First-principles data

DFT-HSE06 gives V on Si's site near the interface of SiO2 on the polar faces of 4H-SiC (1.3 Å into the 4H-SiC from interface 2, the C face, (000-1), of 4H-SiC against SiO2, at a site bonded to 4 C) (remark: one site in one model) a U_eff (q = 0) of 1.24 eV.
DFT-HSE06 predicts that N on Si's site near the interface of SiO2 on Si(001) (2.9 Å into the Si from interface 2, at a site bonded to 4 Si) (remark: one site in one model; this method missed its lab check) has a U_eff (q = 0) of 0.73 eV.
TASK predicts that N_O near the SiO2/Al0.25Ga0.75N polar-face interfaces (interface 2, Al0.25Ga0.75N (000-1) (N face)/amorphous SiO2, d = 2.5 Å into the SiO2, site bonded to 2 Si atoms) (remark: one site in one model; the same calculation in HSE06 missed its lab check) has a U_eff (q = 0) of 1.39 eV.
DD-PBE0 gives an interstitial O2 molecule in amorphous In-Ga oxide (In:Ga = 1:5) (at a site beside a void where it rests at charge 0 as a triplet O2 molecule, with O bonded to no metal, and O bonded to no metal) (remark: a learned potential made the glass; not checked against measurements, and a related check on crystals missed; one site in one model) a correlation energy U including structural relaxation of 0.56 eV.
TASK gives a near-interfacial O vacancy in the Al2O3/InP(001) heterostructure (In-terminated substrate) (1.1 Å into the amorphous Al2O3 from interface 1, the upper cation-terminated (001) face of InP against Al2O3, at a site bonded to 2 Al + 1 In) (remark: one site in one model; a lower structure may be missing; the same calculation in HSE06 missed its lab check) a U_eff (q = +1) of 0.42 eV.
DFT-HSE06 predicts that V_O near the orthorhombic HfO2(100)/amorphous Al2O3 interface (z = 1.0 Å into a-Al2O3 (z = 0 at interface 2), bonding neighbors: 2 Al, 1 Hf) (remark: one site in one model; a lower structure may be missing; this method missed its lab check) has a U_eff (q = +1) of 0.37 eV.
DFT-r2SCAN gives O_i near the a-Al2O3/a-InGaZnO4 interface (0.5 Å past interface 2 into the amorphous InGaZnO4, for q = +2 bound to 1 O + 1 Zn, for q = -2 bound to 1 Al + 2 In + 1 Zn) (remark: one site in one model; not converged with the cell's size; its depth differs with its charge; the same calculation in HSE06 missed its lab check) a U_eff (q = 0) of 0.11 eV.
DFT-r2SCAN gives V_N defect in the interface region of SiO2 on GaN(1-100) (depth 1.7 Å in GaN from interface 1, 4 Ga nearest neighbours) (remark: one site in one model; the defect moves or rebonds away from this site; includes a wider rearrangement of the stack; the same calculation in HSE06 missed its lab check) a U_eff (q = 0) of -0.95 eV.
DFT-r2SCAN gives a near-interfacial V_Si center in a Si4O5N2-on-Si(001) stack (1.0 Å inside Si, measured from interface 1, 1 O + 3 Si bonded) (remark: one site in one model; its rebonding leaves an atom further out short of a bond; the same calculation in HSE06 missed its lab check) a U_eff (q = +1) of 0.45 eV.
DFT-r2SCAN gives Ga_Hf near the a-HfO2/a-InGa3Zn2O8 interface (1.9 Å from interface 1 in a-HfO2, coordinated by 6 O) (remark: one site in one model; involves a charge at which the stack's own anions bond to each other; not converged with the cell's size; the same calculation in HSE06 missed its lab check) a U_eff (q = 0) of -0.23 eV.
TASK gives V_Al defect in the interface region of Al2O3 on Al0.25Ga0.75N(0001) (0.8 Å deep in Al0.25Ga0.75N from interface 1, the Ga-polar (0001) face of Al0.25Ga0.75N in contact with Al2O3, coordinated by 3 N and 1 O) (remark: one site in one model; the defect moves or rebonds away from this site; includes a wider rearrangement of the stack; not converged with the cell's size; the same calculation in HSE06 missed its lab check) a U_eff (q = +3) of 1.47 eV and a U_eff (q = +2) of 0.14 eV.
DFT-HSE06 gives an O vacancy near the interface of amorphous La2O3 on amorphous SiO2 (2.9 Å into the amorphous La2O3 from interface 2, at a site bonded to 4 La) (remark: one site in one model; includes a wider rearrangement of the stack; the carrier is trapped on other atoms nearby; not converged with the cell's size; a lower structure may be missing; this method missed its lab check) a U_eff (q = +1) of 0.50 eV.